Calculated properties

r2SCAN+rVV10 predicts that D022 zirconium trialuminide in I4/mmm, #139 has a theoretical band-gap energy of 0.0 eV. As measured, ZrAl3 (tetragonal, I4/mmm) has a band gap of 0 eV (a metal, no gap).